Calculated properties

r²SCAN+rVV10//rev-vdW-DF2 run on RhSi(011) surface process RhCl(CO)2* + SiH3* → Rh(CO)2* + SiH3Cl* (terminating layer Si, MnP-type crystal, axis order b < a < c) (remark: this method puts whole depositions too far uphill) finished: reaction energy E_rxn, non-interacting separate adsorbates = 0.59 eV